Formula & Symmetry & Method & Remark & ΔH$_{mix}$ relative to Ti$_{3}$MoAl$_{2}$ (Cmmm) and Ti$_{3}$MoCo$_{2}$ (Cmmm) [meV/atom] \\
\hline
orthorhombic CoAlMoTi$_{3}$ & Amm2 & optPBE-vdW & doubtful: it includes the strain energy of another functional's geometry & 44.88 \\